formula & case & theory & remark & core-level O 1s binding energy (from the vacuum level of the adsorbate-free surface, calibrated to one measured line) [eV] & core-level O 1s binding-energy shift (relative to the substrate's own line) [eV] \\
\hline
hydroxylated α-cristobalite SiO$_2$(101) (single silanols, 4.9 OH/nm²) & surface O atom (bonded to Si, and to Al of the adsorbate; 0.3 Å below the adsorbate-free surface's top heavy atom) beside the adsorbed product of the step O-AlMe(OiPr)* + H2O → O-Al(OH)(OiPr)* + CH4 (earlier: AlMe2(OiPr) monomer binds at O-H and loses Me as CH4), adsorption density 0.61 nm⁻² & HSE06 ΔSCF on r2SCAN+rVV10 geometries & its lab check passed, but had no case like this; the product may have lower forms & 536.90 & -1.05 \\
hydroxylated (-111) facet of m-HfO$_2$ bearing 2.3 terminal and 2.3 bridging OH groups plus 2.3 adsorbed H$_2$O per nm² & O atom (in CHO2; bonded to C, and to Hf of the surface) of reacted HCOOH (split into CHO2 (on Hf) and H (on O)), adsorption density 0.76 nm⁻² & PBEsol ΔSCF on r2SCAN+rVV10 geometries & its lab check passed, but had no case like this; other products may be lower & 537.00 & 2.11 \\